At the hybrid DFT (HSE06) level, a nearest-neighbor Sc_Al–B_Al pair in wurtzite AlN (space group P6₃mc, #186) (charge +1, spin 1/2, about Cs symmetry, nucleus: Al with 4 N at 1.87 to 1.93 Å, 1.93 Å from the atom with the most spin) (remark: the isotropic part lacks core polarization) shows a smallest-magnitude principal value of the ²⁷Al hyperfine tensor of -21.2 MHz, an intermediate-magnitude principal value of the ²⁷Al hyperfine tensor of -24.3 MHz and a largest-magnitude principal component of A(²⁷Al) of -25.0 MHz.
At the hybrid DFT (HSE06) level, a nearest-neighbor Ge_Al–C_Al pair in sapphire (Al₂O₃) (charge +1, spin 1/2, about C3 symmetry, nucleus: Al with 6 O at 1.79 to 2.16 Å, 3.14 Å from the atom with the most spin, mean of 3 alike) (remark: the isotropic part lacks core polarization) shows a smallest-magnitude principal value of the ²⁷Al hyperfine tensor of 13.7 MHz, an intermediate-magnitude principal value of the ²⁷Al hyperfine tensor of 13.9 MHz and a largest-magnitude principal component of A(²⁷Al) of 18.1 MHz.